Computed values

According to DD-PBE0 on HSE06 geometries, a W–Y defect pair (WHf–YZr) in HfZrO4 (space group Pc, monoclinic) (polar orthorhombic phase, Hf and Zr in alternate (001) planes, charge -1, spin 1, about C1 symmetry, nucleus: W with 7 O at 1.96 to 2.28 Å, part of the defect and with the most spin) (remark: transition-metal guests' couplings missed their lab check; the orbital term is left out, and may be large; the isotropic part lacks core polarization) has a dipolar hyperfine constant T(¹⁸³W) (A∥ = A_iso + 2T) of 9.68 MHz. According to r²SCAN on HSE06 geometries, Mg on Zn's site next to W on In's site in InGaZnO4 (space group P2/m) (Ga and Zn ordered in rows, charge +2, spin 1/2, on the In site with 6 O at a mean 2.19 Å, about C1 symmetry, nucleus: W with 6 O at 1.92 to 2.04 Å, part of the defect and with the most spin) (remark: transition-metal guests' couplings missed their lab check; sensitive to the k-mesh; the orbital term is left out, and may be large; the isotropic part lacks core polarization; in a test radical the isotropic part was over 25% off the all-electron value) has a dipolar hyperfine constant T(¹⁸³W) (A∥ = A_iso + 2T) of -27.5 MHz. According to PBEsol on HSE06 geometries, Si on Hf's site next to W on Hf's site in monoclinic HfO2 (space group P21/c) (charge -2, spin 1, about C1 symmetry, nucleus: W with 6 O at 2.02 to 2.24 Å, part of the defect and with the most spin) (remark: transition-metal guests' couplings missed their lab check; may be spin-contaminated; the orbital term is left out, and may be large; the isotropic part lacks core polarization) has a dipolar hyperfine constant T(¹⁸³W) (A∥ = A_iso + 2T) of 2.82 MHz.